We ran r2SCAN on Al3Si7C8N2 (P-4m2) and found that its mass density is 3.16 g/cm^3, its formation energy with respect to competing phases is 72 meV/atom, its cohesive energy per atom is 6.18 eV/atom and its electronic density of states at the Fermi level N(EF) is 0.06 per eV per atom.
We ran r2SCAN on TaCu7P4 (P-43m, cubic) and found that its mass density is 7.31 g/cm^3, its formation energy with respect to competing phases is 47 meV/atom and its cohesive energy per atom is 4.28 eV/atom.
When HfTiO4 (hafnium titanate) (P-1, triclinic) is calculated with r2SCAN, the mass density is 7.40 g/cm^3, the formation energy with respect to competing phases is 16 meV/atom and the cohesive energy per atom is 7.28 eV/atom. Experiment gives HfTiO4 (Pbcn) a density of 7.21 g/cm³.
When NpZrN2 (R-3m, rhombohedral) is calculated with r2SCAN, the mass density is 10.99 g/cm^3, the formation energy with respect to competing phases is -33 meV/atom, the cohesive energy per atom is 6.71 eV/atom and the electronic density of states at the Fermi level N(EF) is 0.46 per eV per atom.
We ran r2SCAN on SnGe4Si5 (I-4, tetragonal) and found that its mass density is 4.09 g/cm^3, its formation energy with respect to competing phases is 32 meV/atom and its cohesive energy per atom is 4.18 eV/atom.
When YAlF6 (R-3, rhombohedral) is calculated with r2SCAN, the mass density is 3.28 g/cm^3 and the cohesive energy per atom is 5.76 eV/atom.
When BiSb4(N2)(N3)11 (P1, triclinic) is calculated with r2SCAN+rVV10, the mass density is 3.16 g/cm^3, the formation energy with respect to competing phases is 624 meV/atom and the cohesive energy per atom is 3.94 eV/atom.
When Hf3Se2S4 (C2/m, monoclinic) is calculated with r2SCAN, the mass density is 6.14 g/cm^3, the formation energy with respect to competing phases is 1 meV/atom and the cohesive energy per atom is 5.74 eV/atom.